{"compound": "amorphous oxide of In and Zn in the atomic ratio 1:2", "system": "O atom (bonded to 4 Zn; 3.09 Å from the defect) at an O vacancy (charge 0; the missing O was bonded to 1 In and 3 Zn; nearest metals Zn at 1.6 Å, In at 1.6 Å, Zn at 2.2 Å, Zn at 2.8 Å and In at 3.3 Å)", "method": "HSE06 on r2SCAN geometries", "remark": "such values missed their lab check; a learned potential made the glass; it may ionize in a larger cell", "¹⁷O quadrupolar coupling constant C_Q [MHz]": 1.48}
{"compound": "α-cristobalite SiO2(101) with 4.9 single silanols per nm²", "system": "band of the Hf-Cl stretch of Cl bonded to Hf (the higher in wavenumber of 2 such; one mode per cell) at the reacting site after the step Si-O-H* + HfCl4 → Si-O-HfCl3* + HCl (earlier: SiCl4 binds at O-H and loses Cl as HCl, then H2O replaces the grafted group's Cl with OH, releasing HCl (three times)), 1.6 nm² cell", "method": "DFT-PBEsol", "remark": "not checked against measurements; the product may have lower forms; less sure, as it couples to atoms that were held; rough, from few k-points", "IIR per cell (in-plane, x + y) [km/mol]": 18}
{"compound": "WO2(OH)-OWO2OH cluster model of WO3 at the third transition state of tungsten–oxygen bond scission by HF2⁻ in water", "system": "6 further explicit waters, etchant at 1 mol/L, a path on which the metal first binds the new group; at this point: W-O breaks", "method": "ωB97M-V/SMD//B3LYP-D4", "Wiberg bond index of the W–O bond to the leaving group": 0.04, "net atomic charge of the tungsten centre from intrinsic atomic orbitals [e]": 2.14, "IAO charge q(O) of the leaving atom [e]": -0.75}
{"compound": "uncovered GaN(10-10)", "system": "band of the torsion of CH3 bonded to Si (one mode per cell) at the reacting site after the step SiMe3(NMe2) → SiMe3* + NMe2*, 1.0 nm² cell", "method": "DFT-PBEsol", "remark": "the product may have lower forms", "harmonic frequency [cm⁻¹]": 325}
{"compound": "ZnO (zinc oxide)", "space_group": "P63mc", "system": "Zn vacancy at the threading edge (a-type) dislocation, Burgers vector 1/3⟨11-20⟩, line along [0001], glide plane (1-100), core structure: 8 ring, one defect per 10.4 Å of line", "method": "DFT-r2SCAN", "remark": "this method missed its lab check in Si; the core shifts or is rebuilt, so it depends on the defects' spacing", "defect–dislocation interaction energy, attraction counted as positive, Fermi energy 0.18 eV above the valence band edge [eV]": 2.46, "defect–dislocation interaction energy, attraction counted as positive, Fermi energy 1.19 eV above the valence band edge [eV]": 2.07}
{"compound": "interstitial O in the Al2O3/Ge(001) interface region", "system": "6.3 Å into the amorphous Al2O3 from interface 2, the lower (001) face of Ge against Al2O3, bonded to 1 Al + 1 O at charge 0", "method": "DFT-r2SCAN", "remark": "one site in one model; shallow levels aren't counted", "charge state stable for all Fermi levels in the Ge band gap [e]": 0.00}
{"compound": "a shorted capacitor of polar (Pca21) Hf0.5Zr0.5O2 (001) between Si-ended CoSi2(001) electrodes", "system": "8 cation planes thick, ordered alloy, fluorite-type CoSi2 strained to fit the film, abrupt single-domain model, polarization counted from cubic fluorite, with 1/2 O added for each outermost cation at its top interface", "method": "PBEsol on r2SCAN+rVV10 geometries", "remark": "not checked against measurements; the electrode is strained by up to 5.1%; such voltages were far off in lab checks, mostly with the wrong sign", "built-in potential at zero displacement field (top minus bottom electron barrier) [V]": 0.24}
{"compound": "amorphous oxide of In and Ga in the atomic ratio 3:1", "system": "O atom (neighbours Ga at 1.86 Å (which has 4 O), Ga at 1.94 Å (5 O), In at 2.23 Å (3 O); 2.61 Å from the defect) at an O vacancy with one H 2.6 Å away (charge -1; as H on metal; the missing O was bonded to 3 In; the metals nearest to the vacant site are In at 1.6 Å, In at 2.2 Å, In at 2.5 Å, In at 2.8 Å and Ga at 3.0 Å)", "method": "r2SCAN ΔSCF", "remark": "not checked against measurements; a learned potential made the glass; it may ionize in a larger cell; metals trap two of the electrons, and in HSE06 such forms are almost never as stable as charge +1; without the cell's charged background, about 0.2 eV higher per unit of positive charge", "O 1s core-level binding energy shift relative to the O average in the defect-free film [eV]": 0.18}
{"compound": "hydroxylated α-Al2O3(0001), with 15.3 bridging OH per nm²", "system": "reaction O-H* + Zr(MeCp)2Me(OMe) → O-Zr(MeCp)2(OMe)* + CH4 (first ligand exchange), 1.37 nm² cell", "method": "r2SCAN+rVV10", "remark": "crowded by its periodic images", "change in outward electric dipole moment per cell on forming the activated complex from the unreacted surface [e Å]": -0.92, "transition-state Hirshfeld charge of the reacting hydrogen atom [e]": 0.05, "transition-state Hirshfeld charge of the reacting zirconium atom [e]": 1.00, "transition-state Hirshfeld charge of the reacting carbon atom [e]": -0.26}
{"compound": "MgO", "space_group": "Fm-3m", "system": "Ga on Mg's site next to N on O's site, in its lowest form at each charge", "method": "DFT-r2SCAN", "remark": "the pair may not be bound; one charge would lose its carrier to a band; not checked against measurements", "charge-state transition level (2+/1+) referenced to the VBM [eV]": -0.23, "pressure coefficient of the (+2/+1) transition level relative to the valence band maximum [meV/GPa]": -18, "d(EC − ET)/dp, +2/+1 level [meV/GPa]": 79}
{"compound": "reaction Ni(iPr-amd)2(g) + Al(CH3)3(g) → NiAl(s) + HiPr-amd(g) + CH3CHCH2(g) + 5/3 CH3CCH(g) + CH3CN(g) + HCN(g) + 25/6 H2(g)", "system": "HiPr-amd: N,N'-diisopropylacetamidine, iPr-amd: N,N'-diisopropylacetamidinate", "method": "ωB97M(2) with measured sublimation enthalpies and rev-vdW-DF2's formation energy of the solid", "remark": "the same calculation in ωB97M-V missed its lab check", "enthalpy of reaction at 298 K [eV]": 5.05}
{"compound": "cleavage of hydrogen from surface-bound Mo(OH)Cl4, with MoOCl4 and H both staying adsorbed, on Mo5Si3(110) terminated by silicon", "method": "rev-vdW-DF2", "remark": "this method missed its lab check", "forward activation barrier from the adsorbed reactant [eV]": 0.82}
{"compound": "HfF4(-111)", "system": "top Hf atom (originally bonded to 6 F) carrying 3 H (the surface has 3 F fewer), 1.78 nm² cell", "method": "r2SCAN+rVV10", "Bader partial charge on the hafnium atom [e]": 2.67, "sum of the Bader charges of the ligands [e]": -1.63, "outward displacement of the Hf atom [Å]": -0.37, "shortest surface bond of the Hf atom [Å]": 2.09, "number of surface bonds retained by the Hf atom": 2}
{"compound": "GaAl3P4", "space_group": "P-43m", "system": "Ni on Ga's site, an ordered alloy", "method": "DFT-HSE06", "nearest-neighbour Ni–P distance, charge state 0 [Å]": 2.30, "off-center displacement of Ni (charge state 0) [Å]": 0.01, "nearest-neighbour Ni–P distance, charge state -1 [Å]": 2.31, "off-center displacement of Ni (charge state -1) [Å]": 0.13, "nearest-neighbour Ni–P distance, charge state -2 [Å]": 2.31, "off-center displacement of Ni (charge state -2) [Å]": 0.04}
{"compound": "Ta(110) (clean surface)", "system": "surface Ta atom (bonded to H and 10 Ta, and to C of the adsorbate; level with the adsorbate-free surface's top heavy atom; one of 2 alike) beside intact adsorbed aniline, coverage 0.81 per nm²", "method": "r2SCAN ΔSCF on r2SCAN+rVV10 geometries", "remark": "its lab check passed, but had no case like this", "binding energy of the Ta 4f7/2 photoemission line (zero at the Fermi level, calibrated using one measured line) [eV]": 22.01, "binding energy offset of the tantalum 4f7/2 photoemission peak from the substrate's own peak [eV]": 0.44, "initial-state part of BE(Ta 4f7/2) − BE(substrate Ta 4f7/2) [eV]": 0.56, "final-state term of ΔEB(Ta 4f7/2) relative to the substrate peak [eV]": -0.12}
{"compound": "gaseous MgPh2", "system": "name: diphenylmagnesium", "method": "ωB97M-V without VV10//ωB97X-D3(BJ)", "remark": "not checked against measurements", "average static electronic dipole polarizability [Å3]": 25.1}